First-principles data

1. ordered In0.25Ga0.75P0.25Sb0.75 (space group Amm2, #38), S_Sb defect (next to 3 Ga and 1 In), sublattice concentration 1/12: r2SCAN+SOC calculated HOMO-LUMO gap 0.000 eV